- clean Rh(100) surface after uptake of 3.5 F atoms/nm², reaction 1/2 F2(g) → F(surface), surface area of 1.15 nm² per cell: rev-vdW-DF2//r2SCAN+rVV10 (remark: r2SCAN+rVV10 missed its lab check) mean ΔE<sub>rxn</sub> from zero up to this coverage -2.84 eV, coverage-averaged reaction energy, 0.9 nm⁻² → this coverage -2.84 eV
- reaction of Al(C2H5)Cl2 with HCl to form AlCl3 and C2H6 in the gas phase: r2SCAN-D4//ωB97X-D3(BJ) (remark: the same calculation in ωB97M-V missed its lab check on activation energies) ΔH‡(298 K) relative to separated reactants on the singlet surface -10.8 kJ/mol
- orthorhombic PbZrO<sub>3</sub>, interstitial lithium atom: DD-RSH-CAM (remark: this charge state isn't settled) d<sub>NN</sub>(Li–O) at q = -1 1.94 Å
- the aqueous oxidation of the Si-Si bond of Si(SiH3)(OH)2-SiH3 (a cluster model of silicon) by HO2⁻, 4 further explicit waters, etchant at 1 mol/L, multistep oxidation: r2SCAN-D4/SMD//B3LYP-D4 (remark: this method missed its lab check) G(reactant complex) − G(separated reactants) at 25 °C -21.6 kJ/mol, G(TS1) − G(separated reactants) for Si–O formation at 25 °C 13.3 kJ/mol, free energy of the adduct intermediate relative to the isolated reactants at 25 °C -8.9 kJ/mol, relative Gibbs energy of TS2 at 25 °C (forming Si-O, breaking Si-Si and O-O, transferring H, separated reactants = 0) -20.6 kJ/mol, free energy of the product complex with respect to the isolated reactants at 25 °C -553.5 kJ/mol
- gaseous Sn(iPr)(NMe2)2, name: bis(dimethylamido)(isopropyl)tin: binary-encounter-Bethe (BEB) theory on G0W0 levels//ωB97X-D3(BJ) (remark: not checked against measurements) total ionization cross section at an incident electron energy of 50 eV 30.5 Å², total ionization cross section at an incident electron energy of 70 eV 31.7 Å², total ionization cross section at an incident electron energy of 100 eV 30.4 Å², total ionization cross section at an incident electron energy of 200 eV 23.6 Å², total ionization cross section at an incident electron energy of 500 eV 13.6 Å², total ionization cross section at an incident electron energy of 1000 eV 8.18 Å²
- alpha-Al2O3 in R-3c, C on Al's site next to Ga on Al's site, charge +3, spin 1, about C1 symmetry, nucleus: O with 3 Al at 1.84 to 2.03 Å, 2.81 Å from the atom with the most spin: DFT-HSE06 principal component of A(¹⁷O) with the smallest absolute value 31.0 MHz, intermediate-magnitude principal value of the ¹⁷O hyperfine tensor 31.5 MHz, principal component of A(¹⁷O) with the largest absolute value -138 MHz, core contribution to the ¹⁷O Fermi contact term 47.3 MHz
- monoclinic ZrO<sub>2</sub> in P2<sub>1</sub>/c, monoclinic, baddeleyite cell with a < b < c and β = 99°, tensile strain along [001] under uniaxial-stress conditions: HSE06 on r2SCAN geometries (remark: on a coarse k-mesh that may miss the band edges) bandgap at the r2SCAN peak stress 5.56 eV
- pristine Co(0001) slab, band of the Mo-Cl stretch of Cl bonded to two Co and Mo (one mode per cell) at the reacting site after the step MoCl5 → MoCl4* + Cl*, in-plane cell area of 0.8 nm²: r2SCAN+rVV10 (remark: such values missed their lab check in r2SCAN+rVV10; the product may have lower forms) ω<sub>harm</sub> 306 cm-1
- diamond-cubic Ge, aluminum-sulfur pair (Al<sub>Ge</sub>–S<sub>Ge</sub>), at the measured lattice, charge +1, atom: Al with 1 S at 2.44 Å and 3 Ge at 2.45 to 2.46 Å, part of the defect: DFT-r2SCAN ground-state Bader charge of Al 1.87 e
- wz-CdS (P6_3mc) with Al substituting on 6.25% of the Cd sites, 1.2×10²¹ cm⁻³, neutral dopants in a periodic supercell, lattice constants fixed at the undoped r2SCAN+rVV10 values, without SOC: LAK on r2SCAN geometries (remark: the same calculation in HSE06 missed its lab check) electron optical mass 0.521 m_0, unscreened plasma energy ħω_p 1.82 eV
- Ge dangling bond backed by two Si and one Ge near the interface of SiO<sub>2</sub> on relaxed Si<sub>0.75</sub>Ge<sub>0.25</sub>(001), 1.4 Å into the Si0.75Ge0.25 from interface 1, total charge +1, reaction: Ge-H + H on an anion → bare Ge + H2: DFT-r2SCAN (remark: one path at one site in one model; the reactants have a lower arrangement; only H's modes are counted; the same calculation in HSE06 missed its lab check) zero-point energy contribution to the forward reaction barrier for hydrogen (¹H) -0.101 eV, ΔZPE of the forward barrier for D -0.071 eV, ZPVE correction to the reverse reaction barrier with H -0.015 eV, ZPE correction to the reverse activation energy (D) -0.010 eV, zero-point energy contribution to ΔE of reaction, with hydrogen -0.086 eV, ZPE correction to the reaction energy (D) -0.061 eV
- gaseous nPr, name: propyl radical: binary-encounter-Bethe (BEB) theory on G0W0 levels//ωB97X-D3(BJ) (remark: not checked against measurements) electron collisional ionisation rate coefficient in a Maxwellian plasma with kT_e = 2 eV 2.3e-16 m³/s, electron collisional ionisation rate coefficient in a Maxwellian plasma with kT_e = 3 eV 1.7e-15 m³/s, electron collisional ionisation rate coefficient in a Maxwellian plasma with kT_e = 5 eV 1.1e-14 m³/s, electron collisional ionisation rate coefficient in a Maxwellian plasma with kT_e = 10 eV 6e-14 m³/s
- zinc-blende Ge<sub>0.5</sub>Si<sub>0.5</sub>, vanadium substituting for silicon: DFT-HSE06 (remark: this method missed its lab check) most positive thermodynamically stable charge state 0.00 e, q<sub>min</sub> (lowest stable charge state) -1 e
- reaction Al(CH3CH(CH2)CH3)3* → Al(CH3CH(CH2)CH3)2* + CH3CH(CH2)CH3* on Al-terminated RuAl(100) precovered with 1.2 chd per nm², 1.61 nm² cell, chd: 1,3-cyclohexadiene: harmonic transition-state theory on rev-vdW-DF2 (remark: this method missed its lab check on clean surfaces' barriers; the path may rise further; any barrier to entering the layer is left out; only an estimate, as no saddle converged; may be too fast, as any rise to the separated fragments isn't counted) log10(reaction probability per collision from the gas) at 300 °C, site blocking by the layer ignored 0.0
- Mo/Ag(100), single adatom at a close-packed step: transition-state theory on RPBE with r2SCAN+rVV10's prefactor (remark: the same calculation in r2SCAN+rVV10 missed its lab check on barriers; the adatom is metastable, as it's lower once it enters or rearranges the surface) downhill hop rate across the step edge, per path, 25 °C 140 s⁻¹, downhill hop rate across the step edge, per path, 100 °C 17000 s⁻¹, downhill hop rate across the step edge, per path, 250 °C 3.9e+06 s⁻¹, downhill hop rate across the step edge, per path, 400 °C 8e+07 s⁻¹
- β-Si<sub>3</sub>N<sub>4</sub> (0001) facet functionalized with OH at 6.0/nm² and NH at 6.0/nm², Al atom (bonded to 3 C, and to O of the surface) of intact adsorbed AlEt3, surface coverage 0.67 nm⁻²: PBEsol ΔSCF on r2SCAN+rVV10 geometries (remark: not checked against measurements; the surface is metastable, as it has a lower form) Al 2p3/2 core-electron binding energy shift (ΔCEBE) from Al attached to 3 C in gaseous Al(C2H5)3 -1.44 eV
- initially clean Si(111)-(2×2) adatom–rest-atom surface after adsorption of 15.6 Br atoms per nm², removal of one surface atom as SiBr4(g), surface area of 1.53 nm² per cell: RPBE//r2SCAN+rVV10 (remark: not checked against measurements; a rebuilt layer, which a real surface needn't reach; an upper bound) lowest-energy removal cost among the sites examined, any ligands taken off the surface -0.64 eV
- cubic CoSi in P2<sub>1</sub>3, cubic, interstitial phosphorus atom, P replaces Si, displaced Si sits on a Co site, displaced Co goes off-lattice (lowest-energy site), 6 Co/2 Si neighbours, P delivered from PH<sub>3</sub> with H<sub>2</sub> evolved: r2SCAN+rVV10 on rescaled r2SCAN geometries (remark: not checked against measurements) solution energy without ZPE correction 5.80 eV, energy of dissolution (r2SCAN ZPVE included) 5.64 eV
- cubic Mo in Im-3m, cubic, S-F pair (S on the Mo site, F displaced off-centre within a vacant Mo site), 108-site supercell, pair separation 5.00 Å, lattice-site separation 4.46 Å, no common host neighbors, F coordinated by 5 Mo: DFT-r2SCAN (remark: this method missed its lab check on indium's pairs in Cu and Ag; may include binding to the vacancy beside F) pair binding energy (positive when binding is favorable) -0.008 eV
- Ir in Fm-3m, randomly placed Cl atoms on Ir sites, 2.9 per 100 lattice sites: DFT-PBEsol N(E<sub>F</sub>) 0.90 states/(eV atom)
- GaN(10-10) passivated by one NH<sub>2</sub> on each outermost Ga and one H on each outermost N, after replacing 6.1 NH<sub>2</sub> per nm² by Cl, surface area of 0.99 nm² per cell: RPBE//r2SCAN+rVV10 shift of the vacuum level from the unmodified surface, relative to the potential deep in the slab 2.28 eV
- O on C's site with added H near the interface of nitrided SiO2 on the polar faces of 4H-SiC, nitrided SiO<sub>2</sub>/4H-SiC interface 1 (Si face, (0001)), 3.3 Å into the 4H-SiC: DFT-HSE06 (remark: one site in one model) total spin magnetisation in charge state +1 0.00 Bohr magnetons
- zinc-blende GaAs, arsenic-magnesium pair (As<sub>Ga</sub>–Mg<sub>Ga</sub>), q = +1: DFT-r2SCAN As QTAIM charge (single atom, 4.3 Å from the defect centre, higher-valued of 2 site types there) -0.43 e, Ga Bader charge averaged over 4 atoms located 5.3 Å from the center of the defect 0.67 e, QTAIM charge of a single Ga atom 6.0 Å away from the defect centre 0.67 e
- organosilicate glass (SiCOH) with CH3/Si = 1 (Si<sub>22</sub>C<sub>22</sub>O<sub>33</sub>H<sub>66</sub> model), reaction Si-O + H2S → Si-SH + H-O of one molecule with one Si-O bond, one typical bond, r = 1.61 Å, θ(Si–O–Si) = 149°, nearest neighbors of attacked Si: 3 O and 1 C, of leaving O: 2 Si: r2SCAN+rVV10 (remark: barely checked against measurements; the glass is a bond-switching model; probably about 0.2 eV too low, to judge by coupled cluster on molecules; a higher saddle may lie on the way) reaction barrier measured from the free molecule and the empty glass 1.79 eV, activation energy E<sub>a</sub> from the lowest-energy pre-reaction state at the bond 2.21 eV